First-principles data

At the HSE06 ΔSCF on r2SCAN+rVV10 geometries level, a surface Si atom (bonded to 3 Si, and to Al of the adsorbate; 0.3 Å below the adsorbate-free surface's top heavy atom) beside intact adsorbed Al(NMe2)3 on bare Si(100) slab with p(2×2) dimer buckling (adsorption density 0.85 nm⁻²) (remark: its lab check passed, but had no case like this) shows a Si 2p3/2 core ionization energy (relative to the vacuum level of the surface with no adsorbate, calibrated using one experimental peak) of 104.05 eV and a ΔEB(Si 2p3/2) relative to the substrate line of -0.24 eV.